Simulation summary

Crystal  Theory  Ta-Cl distance to the leaving ligand in the reactant [Å]  Total Wiberg-Mayer bond order to the leaving ligand  Relaxed force constant of the bond that breaks [N/m]  Bader charge on the leaving ligand in the reactant [e]  Electronic dissociation energy to unrelaxed fragments [kJ/mol]
gas-phase reaction TaCl4(OiPr) → TaCl3(OiPr) + Cl  PBE0-D3(BJ)  2.344  0.86  198  -0.59  465
the gas-phase reaction Ta(SiH3)Cl4 → Ta(SiH3)Cl3 + Cl  PBE0-D3(BJ)  2.296  0.98  234  -0.55  451